Simulation summary

Compound, Case, Functional, Remark, "Adsorption energy, defined as E(adsorbate/surface) − E(surface) − E(free adsorbate) [eV]"
H₂S on alpha-cristobalite SiO₂(101) bearing 4.9 surface F per nm², "molecular adsorption, coverage 0.61 nm⁻²", r2SCAN+rVV10, not checked against measurements, -0.25